Computed values

| formula | space group | system | method | result |
|---|---|---|---|---|
| lanthanum aluminum vanadium sulfide (La3AlVS7) | No. 173 | (10-10) surface, outermost layer S, subsurface S and La, from the bulk band edges | HSE06 hybrid DFT | ionization energy 5.51 eV |
| beta-Zn2P2O7 | - | C at the O position (CO), 2c site (0, 0, 0.5) | DD-RSH-CAM | charge-state transition level (+/2+) referenced to the VBM 2.43 eV; charge-state transition level (+/2+) under the CBM 5.82 eV; charge-state transition level (2-/-) referenced to the VBM 4.94 eV; charge-state transition level (2-/-) under the CBM 3.31 eV |